First-principles data

YHOS in P21/m, no. 11
functional: r2SCAN
enthalpy of formation: -2.30 eV/atom

Cs2TeCl4Br2 in I4/mmm, no. 139
functional: PBEsol
enthalpy of formation: -1.35 eV/atom